First-principles data

When SnPtS$_2$Se$_2$ (Pm) (+1.2% uniaxial strain along [010]) is calculated with PBE+D3(BJ), the average volume per atom is 21.4 Å3/atom.